Computed values

| formula | symmetry | method | B0 [GPa] |
|---|---|---|---|
| Li3AgSc4Se8 | P-3m1 | PET-OMAD-S (machine-learned potential) | 52 |
| HgZnSeTe | P4̄m2, no. 115 | PET-OMat-S (machine-learned potential) | 42 |
| Ga₈PAs₄Sb₃ | R3m, no. 160 | PET-MAD-S 1.6 (machine-learned potential) | 59 |
| KCs₃I₄ | Cmmm, no. 65 | PBEsol | 10 |